amorphous multicomponent oxide with In, Ga and Zn cations in a mole ratio of 5:1:3, O atom (neighbours In at 2.09 Å (which has 6 O), In at 2.11 Å (6 O), In at 2.24 Å (6 O), In at 2.25 Å (6 O)), defect-free, quenched sample 1, 1 eV broadening, energy scale calibrated to ZnO's measured peak
functional: r2SCAN with a full core hole
remark: such values missed their lab check; a learned potential made the glass
O K-edge onset energy (σ = 0.25 Mb): 531.62 eV
center of gravity of the O K-edge absorption from 528 to 548 eV: 538.58 eV
position of the 1st of 3 absorption peaks at the O K edge: 533.1 eV
position of the 2nd of 3 oxygen K-edge absorption peaks: 538.0 eV
O K-edge absorption peak energy (3rd of 3 peaks): 541.5 eV

La/Nb co-substituted HfO2 (monoclinic, P21/c) with cation fractions of 6.25% and 6.25%, respectively, clamped to the polar phase's (001) plane at +2% biaxial strain, in its own lowest orientation, one quasi-random Hf28La2Nb2O64 cell
functional: r²SCAN
remark: not checked against measurements
direction-averaged clamped-strain static permittivity: 20.5
low-frequency clamped dielectric constant normal to the film, long and twofold axes in-plane: 23.8
tr(ε∞)/3: 4.64
lowest principal clamped static permittivity ε^S: 16.3
intermediate principal low-frequency dielectric constant at constant strain, ionic plus electronic: 20.5
largest principal static dielectric constant at fixed strain: 24.8

zinc-blende boron monophosphide (F-43m), Si in an interstitial position (Si_i), charge +2
functional: r²SCAN
separation between the silicon atom and each of its 4 nearest boron atoms: 2.02 angstrom
Si–B bond-stretching force constant (4 nearest B neighbours): 7.7 eV/Å²
separation between the silicon atom and each of its 6 nearest phosphorus atoms: 2.41 angstrom
Si–P bond-stretching force constant (6 nearest P neighbours): 6.0 eV/Å²

step in which adsorbed CCCHCHCCHO and adsorbed O react to give adsorbed CCCHCHCCO and adsorbed OH on Mo(111)
functional: RPBE//rev-vdW-DF2
activation energy relative to the separately adsorbed reactants: 0.97 eV

rearranged form of bare monoclinic HfO2(001), after replacing 8.5 O per nm² by S, reaction O(surface) + 1/2 S2(g) → S(surface) + 1/2 O2(g), 1.05 nm² cell
functional: HSE06//r2SCAN+rVV10
remark: not checked against measurements; a rebuilt layer, which a real surface needn't reach
coverage-averaged reaction energy, 0 → this coverage: 1.91 eV

La–Ga co-doped polar o-phase ZrO2 (Pca2_1) with La on 3.12% and Ga on 3.12% of cation sites, compensated by vacancies on 1.56% of O sites, stress-free, one quasi-random Zr30LaGaO63 cell
functional: r2SCAN+rVV10
mean La charge state from Bader partitioning, positive for electron loss: 2.12 e
mean Zr charge state from Bader partitioning, positive for electron loss: 2.69 e
mean Ga charge state from Bader partitioning, positive for electron loss: 1.99 e
mean O charge state from Bader partitioning, positive for electron loss: -1.34 e

H_i in a-In-Ga-O (In:Ga = 1:5)
functional: HSE06 (relaxed in HSE06)
remark: a learned potential made the glass; not checked against measurements; a larger cell would probably lower r2SCAN's barrier at some sites
σ(Em,min) over sites, metal-bound H → OH, q = -1: 0.31 eV

non-crystalline In-Zn oxide of metal composition In:Zn = 1:1, In atom (neighbours O at 2.14, 2.16, 2.19, 2.30, 2.37 and 2.40 Å; nearest metal Zn at 3.27 Å; 4.62 Å from the defect) at an O vacancy (charge +1; the missing O was bonded to 2 In and 1 Zn; nearest metals In at 1.9 Å, In at 2.0 Å, Zn at 2.1 Å, Zn at 3.4 Å and Zn at 3.4 Å)
functional: HSE06 on r2SCAN geometries
remark: a learned potential made the glass; it may ionize in a larger cell; this form is never the stable one in HSE06
Ns↑ − Ns↓ in the atom's PAW sphere: 0.003 electrons
l = 1 projected spin population in the atom's PAW augmentation sphere: 0.001 electrons
d-orbital spin population in the atom's PAW sphere: 0.000 electrons

cubic TaN (tantalum(III) nitride) (Fm-3m), in tension along [111], other stresses relaxed
functional: r²SCAN
remark: in r2SCAN the structure is unstable, or nearly so, even before it's strained
Ta-N bond length (most elongated bond of this type) under a tensile strain of 0%: 2.198 angstrom
Ta-N bond length (most elongated bond of this type) under a tensile strain of 1%: 2.199 angstrom
Ta-N bond length (most elongated bond of this type) under a tensile strain of 2.5%: 2.201 angstrom
Ta-N bond length (most elongated bond of this type) under a tensile strain of 5%: 2.206 angstrom
Ta-N bond length (most elongated bond of this type) under a tensile strain of 7.5%: 2.212 angstrom
Ta-N bond length (most elongated bond of this type) under a tensile strain of 10%: 2.218 angstrom

amorphous multicomponent oxide with In, Ga and Zn cations in a mole ratio of 3:1:2, In atom (bonded to 6 O; to 5 O without the defect; 2.66 Å from the defect) at interstitial H (charge -1; as a hydroxyl; nearest metals Zn at 2.2 Å, In at 2.4 Å, In at 2.6 Å, In at 2.7 Å and Ga at 3.0 Å)
functional: r²SCAN
remark: such values missed their lab check, which had only other elements; a learned potential made the glass; metals trap two of the electrons, and in HSE06 such forms are almost never as stable as charge +1
¹¹⁵In NMR quadrupolar coupling parameter C_Q: 163 MHz
quadrupole asymmetry parameter η: 0.15

bare TiN(100), reaction GaCl3 → GaCl2* + Cl*, 1.16 nm² cell
functional: optB88-vdW//r2SCAN+rVV10
remark: not checked against measurements; other bonds change too
ΔE, separated reactants → adsorbed products: -3.54 eV

first activated complex formed as HF splits the silicon–oxygen bond of Si(OH)2F-OSiH3 (a cluster mimicking SiO2) in aqueous solution, no further explicit waters, etchant at 1 mol/L, associative path; at this point: Si-F forms and H transfer
functional: B3LYP-D4/C-PCM
distance between the central Si and the leaving O: 1.602 angstrom
imaginary-mode frequency νi (magnitude): 462 cm^-1
silicon–fluorine separation along the forming bond: 2.227 angstrom
angle θ between the incipient bond and the bond to the leaving group (LG): 86 degrees